Computed values

* stannite Cu2HgSnTe4, magnesium-on-mercury substitution (MgHg), 1/4 substitution: PBEsol (remark: doubtful: it includes the strain energy of another functional's geometry) substitution energy -1.16 eV
* CaMg2La (Fm-3m), scandium-on-calcium substitution (ScCa), 1/8 substitution: HSE06 substitution energy 0.27 eV
* HfTi3C3N (R3m), bismuth-on-hafnium substitution (BiHf), 1/4 substitution: PBEsol substitution energy 8.10 eV
* Hf2Co12Si7 (P-6), iridium-on-cobalt substitution (IrCo) (4-fold site), 1/24 substitution: SevenNet-l3i5 (machine-learned potential) substitution energy -0.14 eV
* In5S8 (I-4m2), aluminum-on-indium substitution (AlIn) (4-fold site), 1/10 substitution: HSE06 substitution energy -0.92 eV
* NbIr (Pmma), copper-on-niobium substitution (CuNb) (site 2 of 2), 1/12 substitution: vdW-DF3-opt2 (remark: doubtful: it includes the strain energy of another functional's geometry) substitution energy 1.13 eV
* Au2Zn2Al (P2/c), Si substituting for Al, 1 in 6: AM05 (remark: doubtful: it includes the strain energy of another functional's geometry) substitution energy 1.04 eV
* Sc2CoGa (P4/mmm), aluminum-on-cobalt substitution (AlCo), 1/8 substitution: HSE06 substitution energy 0.06 eV
* hafnium triselenide (HfSe3) (P2_1/m), palladium-on-selenium substitution (PdSe) (site 3 of 3), 1/24 substitution: LDA (remark: doubtful: it includes the strain energy of another functional's geometry) substitution energy 2.17 eV
* tritin tetroxide (Sn3O4) (P2_1/c), ruthenium-on-tin substitution (RuSn) (3-fold site), 1/12 substitution: r²SCAN+rVV10 substitution energy 4.06 eV
* Cu2Sn (P4/nmm), indium-on-tin substitution (InSn), 1/8 substitution: r²SCAN+SOC (remark: doubtful: it includes the strain energy of another functional's geometry) substitution energy 0.00 eV
* HfPdCuGa (F-43m), zirconium-on-hafnium substitution (ZrHf), 1/8 substitution: rev-vdW-DF2 (remark: doubtful: it includes the strain energy of another functional's geometry) substitution energy -0.01 eV
* La2Ru2CGe2 (C2/m), boron-on-carbon substitution (BC), 1/4 substitution: rev-vdW-DF2 (remark: doubtful: it includes the strain energy of another functional's geometry) substitution energy -0.20 eV
* TaNbCN (P3m1), boron-on-carbon substitution (BC), 1/9 substitution: r2SCAN substitution energy 1.50 eV
* antiperovskite Ca3TlN, sodium-on-calcium substitution (NaCa), 1/24 substitution: r²SCAN+SOC (remark: doubtful: it includes the strain energy of another functional's geometry) substitution energy 1.51 eV
* PbSi5Ge6 (P3m1), phosphorus-on-germanium substitution (PGe) (site 2 of 6), 1/18 substitution: r2SCAN substitution energy -0.26 eV